[HSE06+BSE] Sr2Si3O8 [C2/m]: 589 nm refractive index with excitonic contributions included = 1.856